Computed values

- β-Si3N4(0001) with 6.0 OH and 6.0 NH per nm², carrying the product of O-H* + Mo(PhEt)2 → O-Mo(PhEt)(PhEt·H)*, H2 adsorbed, 1.50 nm² cell, gas at 10 Pa: transition-state theory on rev-vdW-DF2//r2SCAN+rVV10 (remark: not checked against measurements; the reference surface relaxed to a lower form; the slab has a lower form) log₁₀ of the equilibrium fractional surface coverage of the undissociated molecule at 250 °C, reactions excluded -7.7
- clean (110) surface of tungsten, (cyclopentadienyl)tris(dimethylamido)hafnium adsorbed on a full inhibitor layer of octylphosphonic acid (bound by OctPO3H2 → PC8H18O3* + ½ H2; 5.4 per nm²), at a gas pressure of 10 Pa, in a 1.48 nm² simulation cell: transition-state theory on r2SCAN+rVV10 (remark: not checked against measurements; with estimated vibrations) log₁₀ of the equilibrium fractional surface coverage of the undissociated molecule at 250 °C, reactions excluded -9.9
- Ru(0001), with a quarter layer of O in hcp hollows (2×2), (cyclopentadienyl)tris(dimethylamido)hafnium adsorbed, 1.01 nm² cell, gas at 10 Pa: transition-state theory on r2SCAN+rVV10 (remark: not checked against measurements; crowded by its periodic images; the adsorbed molecule has a nearly broken bond) log₁₀ of the equilibrium fractional surface coverage of the undissociated molecule at 250 °C, reactions excluded 0.0
- Cl-terminated α-cristobalite SiO<sub>2</sub>(101) (4.9 Cl/nm²), MoOCl4 adsorbed, at a gas pressure of 10 Pa, in a 1.63 nm² simulation cell: transition-state theory on r2SCAN+rVV10 (remark: not checked against measurements) log₁₀ of the equilibrium fractional surface coverage of the undissociated molecule at 250 °C, reactions excluded -9.0